Computed values

Formula	Symmetry	System	Functional	Result
ordered Sn0.125Ge0.875	Amm2	Sb_Sn, 1 in every 4 substituted	r2SCAN	substitution energy 0.58 eV
ordered Cd0.25Zn0.75Se	P-43m	-	PBEsol	lattice parameter along the a axis 5.745 angstrom
orthorhombic perovskite ScAlO3(001) surface	-	9.8 Å thick	rigid-ion Morse (force field)	surface energy 2.28 J/m^2
Mg5Au(10-10) surface	R32	7.7 Å thick	LDA	work function φ 3.25 eV
In3P2As	P-3m1	P_i (q = 0), 24-atom simulation cell	LDA	average DOS within approximately ±0.4 eV of the Fermi level 0.361 states/eV per atom
ordered Hf0.5Zr0.5N	P-6m2	N_i (q = 0), 36-atom supercell, referenced to the pure elements	PBEsol	formation energy E_f 2.83 eV
TiHfCN	R3m	-	PBE	lattice parameter along the a axis 3.155 angstrom; c 15.42 angstrom
CuGaAl	-	thin (110)-oriented layer, approx. thickness 8 Å, In instead of the outermost Al	LDA	work function φ 4.75 eV